Compound	Symmetry	Case	Theory	Charge-state +1 formation energy (E_F at the VB maximum) [eV]	Charge-state -1 formation energy (E_F at the VB maximum) [eV]
SrAu2SnSe4	I222	interstitial H, in the growth that favours it most	r2SCAN+rVV10 with HSE06 band edges	1.06	1.79